Task: estimate the LAK result for CaCo2SiGe (I4mm).
Answer: formation energy -0.29 eV per atom